Calculated properties

| compound | system | theory | remark | ΔH‡ (298 K), one step, relative to separated reactants [kJ/mol] |
|---|---|---|---|---|
| gas-phase reaction SiH3(NSi2H6) + H2O → SiH2(NSi2H6)(OH) + H2 | NSi2H6: disilylamido | CCSD(T)//PBE0-D3(BJ) | not checked against measurements; the barrier from the reactants' complex may be much higher | 138.1 |